DFT results

According to rev-vdW-DF2, Ge₂O₅Sb₂ (No. 164) has an enthalpy of formation of -0.93 eV/atom.